DFT results

Q: What does LDA on r2SCAN+rVV10 geometries give for a free-standing (110) film of 10 cation layers cut from zinc blende (F-43m) AlN (indexed on a 4.4 × 4.4 × 4.4 Å cell, 2×2 cell, with 3 H2O taken up on each face per 54 Å² cell) (remark: not checked against measurements; sensitive to the arrangement of H)?
A: The magnitude of the vacuum-level step across the film is 0.00 eV.

Q: What does r2SCAN on r2SCAN+rVV10 geometries give for a substrate-free ZrO2 film with a thickness of 4 cation layers, cut parallel to the (011) plane of the polar Pca21 crystal (polar axis c, bare, faces named by its polarization as cut) (remark: not checked against measurements)?
A: The bulk energy of the parent phase with respect to monoclinic P21/c bulk is 50.0 meV per cation.

Task: estimate the RPBE on PBEsol geometries result for S interstitial at the 1/2⟨111⟩ 71° mixed dislocation in Mo [Im-3m, #229] (Burgers vector 1/2⟨111⟩, line along ⟨111⟩, glide plane (110), one defect per 8.1 Å of line) (remark: the same calculation in r2SCAN missed its lab check in other metals).
Answer: dislocation binding energy Eb (Eb > 0 means attraction) 4.45 eV

Q: What does PBEsol on HSE06 geometries give for Sb on N's site in β-Si3N4 [P63/m] (charge -3, spin 1/2, on the N site with 3 Si at a mean 1.74 Å, about C1 symmetry, nucleus: Si with 2 N at 1.78 to 1.79 Å, 1 Sb at 2.39 Å and 1 Si at 2.40 Å, 2.39 Å from the atom with the most spin) (remark: this charge is never the stable one; the isotropic part lacks core polarization)?
A: The ²⁹Si isotropic hyperfine coupling constant is -114 MHz and the anisotropic HF interaction constant b for ²⁹Si (defined by A∥ = a + 2b) is -6.39 MHz.